Simulation summary

compound; symmetry; case; theory; remark; result
the intermediate in the aqueous cleavage of the Si-C bond of Si(OH)3-CH2CH2SiH3 (a cluster model of SiC or SiCO) by HF; -; "3 further explicit waters, etchant at 1 mol/L, associative path; at this point: adduct"; ωB97M-V/SMD//B3LYP-D4; -; "Si-C WBO (bond to leaving group) 0.74; IAO net charge q(Si) of the central atom 1.81 e; partial charge on the leaving carbon from intrinsic atomic orbital analysis -0.71 e; Wiberg bond index of the newly formed Si–F bond 0.45"
4H-silicon carbide; P63mc, No. 186; Mg substituting for Si (Mg_Si), charge-state-specific ground-state geometry; hybrid DFT (HSE06); not checked against measurements; "trap level Et − Ev (-/0) 0.78 eV; rate of change with pressure of ET − EV for the (0/-1) level 1 meV/GPa; pressure derivative of the (0/-1) level depth below the conduction-band minimum 1 meV/GPa"